Calculated properties

Fe9Pd9Pt8 (P4/m) by r²SCAN → V/N 14 A^3/atom